Task: estimate the PBE result for ordered Hf0.25Ti0.75N in P4/mmm.
Answer: a-axis lattice constant 3.075 Å, cell parameter along the c axis 8.658 Å, volumetric mass density 7.669 g/cm^3, mean nearest-neighbour distance 2.106 Å, distance from titanium to the closest atom in its first coordination shell 2.044 Å and longest center-to-vertex distance in the Ti coordination polyhedron 2.285 Å